Computed values

rVV10 predicts that VPt2S3Se3 (P3m1) has a bulk modulus of 50 GPa.